DFT results

Calculations on FeOF3 [P-1] with r2SCAN+U+rVV10 yield an average partial charge on iron by Bader partitioning of 2.16 e, an average partial charge on oxygen by Bader partitioning of 0.00 e and an average partial charge on fluorine by Bader partitioning of -0.72 e. With r²SCAN, we obtain for InSe [I4/mmm] an average partial charge on indium by Bader partitioning of 0.89 e and an average partial charge on selenium by Bader partitioning of -0.89 e. With r²SCAN, we obtain for TaNb2Mn8Al [P3m1] an average partial charge on tantalum by Bader partitioning of 0.60 e, an average partial charge on niobium by Bader partitioning of 0.66 e, an average partial charge on manganese by Bader partitioning of -0.33 e and an average partial charge on aluminum by Bader partitioning of 0.69 e. With r²SCAN, we obtain for Hf6CoTe2 [P-62m] an average partial charge on hafnium by Bader partitioning of 0.92 e, an average partial charge on cobalt by Bader partitioning of -2.07 e and an average partial charge on tellurium by Bader partitioning of -1.71 e. With r²SCAN, we obtain for ZrVW [Imma] an average partial charge on zirconium by Bader partitioning of 1.31 e, an average partial charge on vanadium by Bader partitioning of 0.17 e and an average partial charge on tungsten by Bader partitioning of -1.48 e. With r²SCAN, we obtain for NdMn6Sn6 [Immm] an average partial charge on neodymium by Bader partitioning of 1.35 e, an average partial charge on manganese by Bader partitioning of 0.30 e and an average partial charge on tin by Bader partitioning of -0.53 e. Calculations on VRuPd [Cmc21] with r²SCAN yield an average partial charge on vanadium by Bader partitioning of 1.16 e, an average partial charge on ruthenium by Bader partitioning of -0.74 e and an average partial charge on palladium by Bader partitioning of -0.43 e. Calculations on C5H7O2Tl [Iba2] with r2SCAN+rVV10 yield an average partial charge on thallium by Bader partitioning of 0.79 e, an average partial charge on hydrogen by Bader partitioning of 0.03 e, an average partial charge on carbon by Bader partitioning of 0.30 e and an average partial charge on oxygen by Bader partitioning of -1.24 e. With r2SCAN+rVV10, we obtain for RbInSb [C2/m] an average partial charge on rubidium by Bader partitioning of 0.74 e, an average partial charge on indium by Bader partitioning of 0.22 e and an average partial charge on antimony by Bader partitioning of -0.96 e. Calculations on Ca3Cu6Ga2 [Im-3m] with r²SCAN yield an average partial charge on calcium by Bader partitioning of 1.30 e, an average partial charge on copper by Bader partitioning of -0.44 e and an average partial charge on gallium by Bader partitioning of -0.54 e. With r²SCAN, we obtain for Hf8C3N3S2 [P-3m1] an average partial charge on hafnium by Bader partitioning of 1.92 e, an average partial charge on carbon by Bader partitioning of -2.14 e, an average partial charge on nitrogen by Bader partitioning of -2.02 e and an average partial charge on sulfur by Bader partitioning of -1.45 e. With r2SCAN+rVV10, we obtain for Ba8Rh2O [C2/m] an average partial charge on barium by Bader partitioning of 0.64 e, an average partial charge on rhodium by Bader partitioning of -1.83 e and an average partial charge on oxygen by Bader partitioning of -1.48 e. With r²SCAN, we obtain for Ni3Rh2Ga8 [Cmmm] an average partial charge on nickel by Bader partitioning of -0.45 e, an average partial charge on rhodium by Bader partitioning of -0.98 e and an average partial charge on gallium by Bader partitioning of 0.42 e. Calculations on BaCuScTe2S [Cmcm] with r2SCAN+rVV10 yield an average partial charge on barium by Bader partitioning of 1.40 e, an average partial charge on copper by Bader partitioning of 0.32 e, an average partial charge on scandium by Bader partitioning of 1.75 e, an average partial charge on tellurium by Bader partitioning of -1.11 e and an average partial charge on sulfur by Bader partitioning of -1.25 e. With r²SCAN, we obtain for Nb2Mn3Pt [P63/mmc] an average partial charge on niobium by Bader partitioning of 0.84 e, an average partial charge on manganese by Bader partitioning of 0.05 e and an average partial charge on platinum by Bader partitioning of -1.84 e. Calculations on AgIn7 [Fm-3m] with r²SCAN yield an average partial charge on silver by Bader partitioning of -0.21 e and an average partial charge on indium by Bader partitioning of 0.03 e.